First-principles data

crystal, case, theory, Seebeck coefficient with 10²⁰ electrons per cm³ at 300 K from the bands alone [μV/K], Seebeck coefficient with 10²⁰ holes per cm³ at 300 K from the bands alone [μV/K]
zinc-blende mercury(II) selenide, "temperature: 300, doping: 20", a constant relaxation time in PBEsol with spin-orbit coupling, -35, 113